| Compound | Theory | Result |
|---|---|---|
| bcc-Mo ATGB Σ3 (33-2)/(-1 -1 14) (tilt axis [1-10]) | DFT-r2SCAN | nearest-neighbour Mo–Mo spacing (minimum) 2.47 Å |
| Σ13 (31-40) twin boundary in WC-type MoP | DFT-r2SCAN | nearest-neighbour Mo–Mo spacing (minimum) 3.03 Å; nearest-neighbor Mo-P distance (shortest) 2.30 Å; nearest-neighbour P–P spacing (minimum) 2.62 Å |
| (338)[1-10] symmetric tilt grain boundary in C11b MoSi2 | DFT-r2SCAN | nearest-neighbour Mo–Mo spacing (minimum) 2.49 Å; nearest-neighbor Mo-Si distance (shortest) 2.31 Å; nearest-neighbour Si–Si spacing (minimum) 2.26 Å |